Calculated properties

VWO5 [Pmn21] (-2.4% biaxial strain in the (001) plane) was studied in GGA-PBEsol, where its volume equals 12 Å³/atom.
Within r²SCAN, ordered Ge0.5Si4.5C [Cm] is found to have a density of states within about 0.4 eV of the Fermi level of 0.086 states/eV per atom.
Within DFT-LDA, SnCdSSe [Pmm2] is found to have a volume of 29 Å³/atom.
W3TaS8 [P-6m2] was studied in DFT-LDA, where its density of states within about 0.4 eV of the Fermi level equals 0.174 states/eV per atom.
Zn2InAl3O8 [R-3m] was studied in DFT-LDA, where its hole mass (harmonic mean over directions) equals 1.753 m_e.
Within SevenNet-0 (machine-learned potential), CrTiZrN3 [Imm2] is found to have a lowest optical phonon at the zone centre (negative if imaginary) of 140.3 cm⁻¹.
Within GGA-PBEsol, Pb4TeSe3 [Pm-3m] (-2.4% uniaxial strain along [111]) is found to have a volume of 29 Å³/atom.
Within rSCAN, CaV2As2 [P-3m1] (-0.75% biaxial strain in the (0001) plane) is found to have a density of states within about 0.2 eV of the Fermi level of 0.423 states/eV per atom.